With vdW-DF-cx, we obtain for monoclinic Ba<sub>2</sub>Sn<sub>3</sub>O<sub>8</sub> [C2/m, No. 12] a directionally averaged hole effective mass (harmonic mean) of 2.135 m₀.